First-principles data

monoclinic sodium chromite in C2/m, monoclinic, ε_[001] = +3%, uniaxial; PBEsol; lattice parameter a: 5.012 Å; unit cell dimension b: 2.975 Å; lattice parameter c: 5.761 Å; ρ_calc: 4.375 g/cm3; average nearest-neighbor distance: 2.090 Å; shortest Cr–X distance (X in the first shell): 2.003 Å
Al4P3As in Pmm2; PET-OMat-S (machine-learned potential); volume: 21.5 Å^3/atom